We ran one-shot HSE06 on r2SCAN+rVV10 orbitals and geometries on a free-standing (110) film of 6 cation layers cut from tetragonal (P42/nmc) ZrO2 (indexed on a 3.6 × 3.6 × 5.2 Å cell, with 1 × (O added as a peroxide) on each face per 26 Å² cell) (remark: this method missed its lab check; it may have no barrier to the lower form; only metastable; the k-mesh can miss a band edge) and found that its ionization energy from the bulk VBM averaged over both surfaces is 8.81 eV. We ran r2SCAN meta-GGA on polar orthorhombic (Pca21) ZrO2 with In on 12.5% of the cation sites and Ta on 12.5% of the cation sites (stress-free, one quasi-random Zr24In4Ta4O64 cell) (remark: not checked against measurements) and found that its a-axis length is 5.289 Å, its cell length b is 5.053 Å and its lattice parameter c is 5.093 Å.